Simulation summary

compound  symmetry  case  method  result
ruthenium iridium oxide (RuIrO₄)  Cmmm, #65  -2.25% biaxial strain in the (100) plane  DFT (r2SCAN)  lattice constant a 6.433 Å; lattice constant b 6.217 Å; lattice constant c 3.077 Å; density 9.642 g/cm³; mean distance to the nearest neighbour 1.934 Å; shortest distance from Ru to its first shell of neighbours 1.944 Å
titanium tantalum oxide (TiTaO₄)  P-4m2, #115  at 4 GPa  DFT (PBEsol)  lattice constant a 3.443 Å; lattice constant c 4.990 Å; density 8.219 g/cm³; mean distance to the nearest neighbour 1.975 Å; shortest distance from Ti to its first shell of neighbours 1.984 Å; longest distance from Ti to its first shell of neighbours 1.984 Å